DFT results

Formula; Space group; Functional; Result
CaLa2SnO6; R-3; r2SCAN; "density 6.11 g/cm³; energy above competing phases 32 meV/atom; cohesive energy 6.10 eV/atom"
Pd6La2P3; P-62m; PBEsol; formation energy -0.97 eV per atom